Calculated properties

Crystal & Symmetry & Case & Functional & Result \\
\hline
tetragonal TiIrCoGe & I$\bar{4}$m2 & uniaxial strain ∥ [001]: -1% & r²SCAN & energy relative to the unstrained cell 1.093 meV/atom; uniaxial stress, positive in tension -2.637 GPa \\
tetragonal MgSO$_4$ & I$\bar{4}$ & +1% axial strain along [001] at fixed cross-section & r²SCAN & energy relative to the unstrained cell -0.108 meV/atom; uniaxial stress, positive in tension 0.261 GPa \\
Ir5Ni & P4/mmm & +2% biaxial strain in the (110) plane, other dimensions held & SevenNet-0 (machine-learned potential) & energy relative to the unstrained cell 22.99 meV/atom; mean in-plane stress, positive in tension 12.46 GPa \\
cubic ZnO & F$\bar{4}$3m & +1.12% shear deformation between [001] and [110] & PET-OMat-S (machine-learned potential) & energy relative to the unstrained cell 0.329 meV/atom; shear stress 0.738 GPa \\